Formula & System & Theory & Remark & net Bader charge of the indium atom under attack [e] & net Bader charge on the departing O [e] \\
\hline
non-crystalline In$_{2}$O$_{3}$ & reaction In-O + H2 → In-H + H-O of one molecule with one In-O bond, molecule-free reference at a typical 2.23 Å bond, attacked In 6-fold coordinated by O, leaving O bound to 4 In at 101°, 103° and 114° to the bond & r²SCAN+rVV10 & a learned potential made the glass & 1.95 & -1.26 \\